{"compound": "Cl-adsorbed Si(100) (θ = 10.2 Cl/nm², clean starting surface: p(2×2), buckled dimers)", "system": "removal of one surface atom as SiCl3(g), 1.18 nm² cell", "method": "r2SCAN+rVV10", "remark": "not checked against measurements; a rebuilt layer, which a real surface needn't reach; an upper bound", "ΔE_rem (minimum over sites found, any ligands supplied by the surface) [eV]": 2.81}
{"compound": "amorphous HfO2 surface with an initial OH density of 6.7 nm⁻², after uptake of 5.0 HCl nm⁻²", "system": "removal of one surface atom as HfCl4(g), 1.20 nm² cell", "method": "HSE06//r2SCAN+rVV10", "remark": "not checked against measurements; a rebuilt layer, which a real surface needn't reach; an upper bound; one patch of a glass that a learned potential made", "ΔE_rem (minimum over sites found, any ligands supplied by the surface) [eV]": 3.68}
{"compound": "initially bare Cu(111), after adsorbing 4.6 I per nm²", "system": "removal of one surface atom as CuI(g), 0.66 nm² cell", "method": "rev-vdW-DF2//r2SCAN+rVV10", "remark": "not checked against measurements; an upper bound", "ΔE_rem (minimum over sites found, any ligands supplied by the surface) [eV]": 4.12}
{"compound": "Si0.5Ge0.5(100), with OH on each dimer's Si and H on its Ge, on alternate sides of the row, after replacing 1.6 OH per nm² by Cl", "system": "removal of one surface atom as SiCl(g), 1.23 nm² cell", "method": "rev-vdW-DF2//r2SCAN+rVV10", "remark": "not checked against measurements; an upper bound; one random arrangement of the alloy", "ΔE_rem (minimum over sites found, any ligands supplied by the surface) [eV]": 5.52}
{"compound": "initially unpassivated aluminum (110) surface with chlorine adsorbed to an areal density of 4.4 atoms/nm²", "system": "removal of one surface atom as AlCl3(g), 0.90 nm² cell", "method": "r2SCAN+rVV10", "remark": "not checked against measurements; an upper bound", "ΔE_rem (minimum over sites found, any ligands supplied by the surface) [eV]": 1.69}
{"compound": "rearranged OH-terminated amorphous Al2O3 with 5.4 OH/nm² replaced by Cl", "system": "removal of one surface atom as AlCl3(g), 1.11 nm² cell", "method": "rev-vdW-DF2//r2SCAN+rVV10", "remark": "not checked against measurements; a rebuilt layer, which a real surface needn't reach; an upper bound; one patch of a glass that a learned potential made", "ΔE_rem (minimum over sites found, any ligands supplied by the surface) [eV]": 4.66}
{"compound": "Br-adsorbed Ge(100) (θ = 6.3 Br/nm², clean starting surface: p(2×2), buckled dimers)", "system": "removal of one surface atom as GeBr2(g), 1.28 nm² cell", "method": "rev-vdW-DF2//r2SCAN+rVV10", "remark": "not checked against measurements; an upper bound", "ΔE_rem (minimum over sites found, any ligands supplied by the surface) [eV]": 2.72}
{"compound": "amorphous InGaZnO4 with 7.7 HF nm⁻² adsorbed on the clean surface", "system": "removal of one surface atom as GaF3(g), 1.16 nm² cell", "method": "HSE06//r2SCAN+rVV10", "remark": "not checked against measurements; a rebuilt layer, which a real surface needn't reach; an upper bound; one patch of a glass that a learned potential made", "ΔE_rem (minimum over sites found, any ligands supplied by the surface) [eV]": 3.15}
{"compound": "initially clean GaN(10-10) with 4.1 adsorbed HF molecules per nm²", "system": "removal of one surface atom as NH3(g), 0.99 nm² cell", "method": "RPBE//r2SCAN+rVV10", "remark": "not checked against measurements; an upper bound", "ΔE_rem (minimum over sites found, any ligands supplied by the surface) [eV]": 4.96}
{"compound": "initially clean TiN(100) after adsorption of 11.2 F atoms per nm²", "system": "removal of one surface atom as TiF4(g), 0.71 nm² cell", "method": "rev-vdW-DF2//r2SCAN+rVV10", "remark": "not checked against measurements; an upper bound; the slab may be too thin", "ΔE_rem (minimum over sites found, any ligands supplied by the surface) [eV]": 2.70}
{"compound": "initially bare Ru(0001), after adsorbing 1.3 N per nm²", "system": "removal of one surface atom as Ru(g), 0.76 nm² cell", "method": "r2SCAN+rVV10", "remark": "not checked against measurements; an upper bound", "ΔE_rem (minimum over sites found, any ligands supplied by the surface) [eV]": 8.85}
{"compound": "initially unpassivated silver (111) surface with iodine adsorbed to an areal density of 6.9 atoms/nm²", "system": "removal of one surface atom as Ag(g), 0.86 nm² cell", "method": "r2SCAN+rVV10", "remark": "not checked against measurements; a rebuilt layer, which a real surface needn't reach; an upper bound", "ΔE_rem (minimum over sites found, any ligands supplied by the surface) [eV]": 3.25}
{"compound": "initially bare wurtzite ZnO(10-10) after O → 2 Br substitution of 3.0 O per nm²", "system": "removal of one surface atom as ZnBr2(g), 1.34 nm² cell", "method": "r2SCAN+rVV10", "remark": "not checked against measurements; a rebuilt layer, which a real surface needn't reach; an upper bound", "ΔE_rem (minimum over sites found, any ligands supplied by the surface) [eV]": 3.05}
{"compound": "previously bare (111) facet of bixbyite-phase In2O3 on which O atoms at an areal density of 6.8 nm⁻² have each been replaced with 2 Br", "system": "removal of one surface atom as InBr3(g), 1.78 nm² cell", "method": "r2SCAN+rVV10", "remark": "not checked against measurements; a rebuilt layer, which a real surface needn't reach; an upper bound", "ΔE_rem (minimum over sites found, any ligands supplied by the surface) [eV]": 1.12}
{"compound": "initially bare diamond(100), with symmetric dimers (2×1), after adsorbing 15.8 H per nm²", "system": "removal of one surface atom as CH(g), 1.01 nm² cell", "method": "HSE06//r2SCAN+rVV10", "remark": "not checked against measurements; an upper bound; r2SCAN+rVV10's magnetism here may be an artefact", "ΔE_rem (minimum over sites found, any ligands supplied by the surface) [eV]": 11.14}
{"compound": "initially bare RuAl(110), after adsorbing 16.0 Br per nm²", "system": "removal of one surface atom as RuBr4(g), 1.00 nm² cell", "method": "rev-vdW-DF2//r2SCAN+rVV10", "remark": "not checked against measurements; a rebuilt layer, which a real surface needn't reach; an upper bound; r2SCAN+rVV10's magnetism here may be an artefact", "ΔE_rem (minimum over sites found, any ligands supplied by the surface) [eV]": 3.09}
{"compound": "fluorinated monoclinic-phase ZrO2(-111) in a rearranged configuration with surface fluorine, at an adsorbed HF loading of 6.0/nm²", "system": "removal of one surface atom as ZrF4(g), 1.33 nm² cell", "method": "HSE06//r2SCAN+rVV10", "remark": "not checked against measurements; a rebuilt layer, which a real surface needn't reach; an upper bound", "ΔE_rem (minimum over sites found, any ligands supplied by the surface) [eV]": 1.82}
{"compound": "initially bare rutile TiO2(110), after replacing 2.6 O per nm² by 2 Br each", "system": "removal of one surface atom as TiBr4(g), 1.15 nm² cell", "method": "HSE06//r2SCAN+rVV10", "remark": "not checked against measurements; a rebuilt layer, which a real surface needn't reach; an upper bound; sensitive to the slab's thickness", "ΔE_rem (minimum over sites found, any ligands supplied by the surface) [eV]": 2.47}
{"compound": "initially clean NiAl(110) after adsorption of 8.7 F atoms per nm²", "system": "removal of one surface atom as NiF2(g), 0.92 nm² cell", "method": "rev-vdW-DF2//r2SCAN+rVV10", "remark": "not checked against measurements; a rebuilt layer, which a real surface needn't reach; an upper bound", "ΔE_rem (minimum over sites found, any ligands supplied by the surface) [eV]": 7.72}
{"compound": "rearranged clean β-Ga2O3(010) + 7.3 adsorbed HCl per nm²", "system": "removal of one surface atom as GaCl3(g), 1.37 nm² cell", "method": "rev-vdW-DF2//r2SCAN+rVV10", "remark": "not checked against measurements; a rebuilt layer, which a real surface needn't reach; an upper bound", "ΔE_rem (minimum over sites found, any ligands supplied by the surface) [eV]": 1.37}
{"compound": "initially clean InP(110) with 4.1 adsorbed HCl molecules per nm²", "system": "removal of one surface atom as PCl3(g), 1.47 nm² cell", "method": "HSE06//r2SCAN+rVV10", "remark": "not checked against measurements; an upper bound", "ΔE_rem (minimum over sites found, any ligands supplied by the surface) [eV]": 5.35}